With harmonic transition-state theory on rev-vdW-DF2, we obtain for the reaction Al(iPr-amd)(CH3)* → Al(CH3)* + iPr-amd* on Al/Ni-terminated NiAl(110) (iPr-amd: N,N'-diisopropylacetamidinate) (remark: this method missed its lab check on barriers; DFT didn't follow the whole path) a lg(k_fwd/s⁻¹) at 200 °C of 4.5, a lg(k_fwd/s⁻¹) at 300 °C of 6.0, a lg(k_fwd/s⁻¹) at 400 °C of 7.0 and a log10 of the backward rate constant in site⁻¹ s⁻¹ at 300 °C and unit coverages of 8.5.